With WC, we obtain for InAlO3 (R32) (+0.75% uniaxial strain along [1-100]) a calculated smallest direct gap of 2.735 eV.
Calculations on sodium scandium tetrafluoride (P-6, no. 174) (ε_biax = +2% in the (11-20) plane) with GGA-PBEsol yield a calculated smallest direct gap of 5.922 eV.
With HSE06, we obtain for ScInO3 (P63/mmc, no. 194) a calculated smallest direct gap of 4.004 eV.
With GFN1-xTB (tight binding), we obtain for AlB4N5 (R3m) (+1% biaxial strain in the (10-10) plane) a calculated smallest direct gap of 0.849 eV.
With PBE+D3(BJ), we obtain for Cs2SiSe3 (C2/m, no. 12) ([001]–[010] shear strain: +3.6%) a calculated smallest direct gap of 2.199 eV.
Calculations on Ba2HgGa2O6 (R-3m) with r²SCAN yield a calculated smallest direct gap of 1.126 eV.
With GGA-PBE, we obtain for CdPbTe2 (P3m1, no. 156) a calculated smallest direct gap of 1.510 eV.
With GW (G₀W₀@PBEsol), we obtain for AlBN2 (P-6m2) a calculated smallest direct gap of 4.444 eV.